* amorphous SiO₂ film surface with an areal OH density of 4.1/nm², reaction O-H* + Ru(EtCp)2 → O-Ru(EtCp)* + EtCpH (Ru(EtCp)2 = bis(ethylcyclopentadienyl)ruthenium) at a full inhibitor layer of acetic acid (bound by AcOH + OH* → C2H3O2* + H2O; 3.4 per nm²), 1.45 nm² cell: ωB97M-V//r2SCAN+rVV10 (remark: not checked against measurements; one patch of a glass that a learned potential made; the slab has a lower form) apparent activation energy relative to the separated reactants 2.42 eV, activation barrier relative to the adsorbed state 3.34 eV, energy of the adsorbed products relative to the separated reactants 1.54 eV, reaction energy from the separated reactants to the separated products 1.95 eV